{"compound": "α-cristobalite SiO2(101) with 4.9 single silanols per nm²", "system": "band of the bend of OH bonded to Si (mixed with the Si-O stretch of OH bonded to Si; the higher in wavenumber of 2 such; one mode per cell) at the reacting site before the step O-HfCl3* + HCOOH → O-HfCl2(O2CH)* + HCl (earlier: HfCl4 binds at O-H and loses Cl as HCl), 1.6 nm² cell", "method": "PBEsol", "remark": "not checked against measurements", "infrared intensity (per cell, field normal to the surface) [km/mol]": 4.1}